compound	space group	system	theory	result
Hf2 Mo2 N1	Fd-3m	-	DFT-r2SCAN	average volume per atom 15.5 Å³ per atom
Bi1 O5 Rh1 Zn2	Cmcm	-	r²SCAN+rVV10	average volume per atom 11.2 Å³ per atom
F4 S2 Sr1 Y2	I4/mmm	-	DFT-r2SCAN	average volume per atom 16.1 Å³ per atom
Fe5 P3 Sr1	Cmcm	-	DFT-r2SCAN	bulk modulus 93 GPa
B1 Be1 P3	I4_1md	-	DFT-r2SCAN	theoretical VBM–CBM gap 0.33 eV
Ag2 Mo1 Pt1 Te6	P2_1/c	-	r²SCAN+rVV10	theoretical VBM–CBM gap 0.00 eV
Cu9 Ge1 Se12 V3	Cmm2	-	DFT-r2SCAN	net magnetization 0.00 μB per atom
Ag1 Nb1 O4	P-1	-	DFT-r2SCAN	average volume per atom 14.7 Å³ per atom
Au1 Mn1 Nb1 Si1 Sn1	Pmc2_1	-	DFT-r2SCAN	ρ 9.28 g/cc; decomposition energy (negative if stable) 64 meV atom⁻¹; crystal binding energy relative to isolated atoms 4.56 eV/atom; D(EF) 0.37 per eV per atom
Ga22 N9 Ti18	C2/m	NM calculation	DFT-r2SCAN	average volume per atom 13.7 Å³ per atom
Ge1 Hf2 N4	Cmmm	-	DFT-r2SCAN	formation energy from the elements -1.29 eV/atom
GeV2S7	P1	-	r²SCAN+rVV10	ρ 3.23 g/cc; decomposition energy (negative if stable) 27 meV atom⁻¹; crystal binding energy relative to isolated atoms 4.28 eV/atom